Computed values

r2SCAN gives substitutional yttrium on the aluminum site paired with the oxygen vacancy (YAl–VO) in α-Al<sub>2</sub>O<sub>3</sub> (net charge 0 e) (remark: such values missed their lab check, which had only other elements) an Al 2p E<sub>B</sub>(defective) − E<sub>B</sub>(pristine) in the initial-state picture for an atom 2.3 Å from the defect centre of -0.25 eV, an Al 2p E<sub>B</sub>(defective) − E<sub>B</sub>(pristine) in the initial-state picture for an atom 2.4 Å from the defect centre of -0.04 eV and an Al 2p E<sub>B</sub>(defective) − E<sub>B</sub>(pristine) in the initial-state picture for an atom 2.5 Å from the defect centre of -0.18 eV.

r2SCAN predicts that substitutional nitrogen on the oxygen site paired with a hydrogen interstitial (N<sub>O</sub>–H<sub>i</sub>) in rhombohedral LaAlO<sub>3</sub> [R-3c] (net charge 0 e) (remark: such values missed their lab check, which had only other elements) has an initial-state Al 2p core-level binding-energy shift relative to the perfect crystal, averaged over 2 atoms 2.0 Å from the defect center of -0.11 eV, an initial-state La 3d core-level binding-energy shift relative to the perfect crystal, averaged over 2 atoms 2.6 Å from the defect center of -0.01 eV, an initial-state La 3d core-level binding-energy shift relative to the perfect crystal, averaged over 2 atoms 2.9 Å from the defect center of -0.10 eV and a La 3d E<sub>B</sub>(defective) − E<sub>B</sub>(pristine) in the initial-state picture for an atom 4.8 Å from the defect centre of -0.08 eV.